DFT results

MoWSe2Te2 in P3m1 by MS-PBEl (remark: doubtful: it includes the strain energy of another functional's geometry) -> formation energy -0.34 eV per atom
Ge₃S₅Te in P31m by LDA -> formation energy -0.25 eV per atom
ordered CuGa₀.₅In₁.₅ in P-4m2 by GAM -> formation energy 0.15 eV per atom
Al₂BAs₂Sb in Imm2 by r²SCAN -> formation energy -0.23 eV per atom
RbAgF₂ in R-3m by r²SCAN -> formation energy -1.97 eV per atom
Mg4Sn3GeAs8 in P1 by PBEsol (remark: doubtful: two programs disagree under PBEsol) -> formation energy -0.25 eV per atom
SrMgGa₂ in Fm-3m by r²SCAN -> formation energy -0.27 eV per atom
Nb4Rh4Sn3Sb in P-43m by SOGGA -> formation energy -0.48 eV per atom
Sr3MgN in Pm-3m by optB88-vdW -> formation energy -0.42 eV per atom
ordered PbS₀.₇₅Se₀.₂₅ in P4/mmm by PBEsol -> formation energy -0.54 eV per atom
Sc₂MoZn in P4/mmm by MACE-MPA-0 (machine-learned potential) -> formation energy -0.07 eV per atom
Sc2YN3 in Pmmn by PBEsol -> formation energy -1.97 eV per atom
SrCdO2 in R-3m by PBEsol -> formation energy -1.94 eV per atom
Pb₂In₂STe₄ in P-3m1 by HSE06 (remark: doubtful: it includes the strain energy of another functional's geometry) -> formation energy -0.40 eV per atom
Zr₂Ti₃VC₆ in P4/mmm by optB86b-vdW (remark: doubtful: it includes the strain energy of another functional's geometry) -> formation energy -0.80 eV per atom
V₂AuC in R3m by PBEsol -> formation energy -0.44 eV per atom